## CoFe4AlO8 (R3m)
r²SCAN+U results
volume: 11 Å³ per atom

## cubic AlLiRb₂F₆ (Fm3̄m, No. 225)
r²SCAN0 results
volume: 13 Å³ per atom

## orthorhombic Na₂CsBO₃ (Pmmn, No. 59)
GGA-PBE results
formation energy: -1.9 eV per atom

## FeVO4 (F-43m)
r²SCAN+U results
density: 2.05 g/cm³
energy above competing phases: 57 meV/atom
expt.: FeVO4 (P-1): density = 3.68 g/cm³

## CsCa2Br5 (I4/mcm), start: r²SCAN
G0W0@r²SCAN results
least direct gap by G0W0 from r2SCAN: 7.30 eV
excess of the least direct gap over the band gap by G0W0 from r2SCAN: 0.12 eV

## orthorhombic BeBiCl₅ (Pbcm, No. 57)
r²SCAN+rVV10 results
density: 3.44 g/cm³
energy above competing phases: 55 meV/atom
cohesive energy: 3.23 eV/atom

## tetragonal MnLiKS₂ (I4̄m2, No. 119)
r²SCAN results
calculated band gap: 2.4 eV

## triclinic Tl₈Rb₂S₅ (P1, No. 1)
r²SCAN+rVV10 results
energy above competing phases: 25 meV/atom

## tetragonal CaS·2H₂O (P4mm, No. 99), compare: mixture
LDA results
volume in LDA: 9.68 Å³ per atom
formation energy in LDA: -1.488 eV per atom

## rhombohedral K₃TeO₃F₃ (R3, No. 146)
HSE results
calculated band gap: 4.8 eV

## trigonal SbTeCl (P3m1, No. 156)
a learned potential, on a structure that the potential relaxed and DFT didn't results
volume by a learned potential, on a structure that it relaxed and DFT didn't: 30.05 Å³ per atom
formation energy by a learned potential, on a structure that it relaxed and DFT didn't: -0.499 eV per atom
energy above rivals by a learned potential, on a structure that it relaxed and DFT didn't: 23 meV per atom

## double perovskite IrCaBa₂O₆
GGA-PBE results
shear modulus: 56.9 GPa
Young's modulus: 146 GPa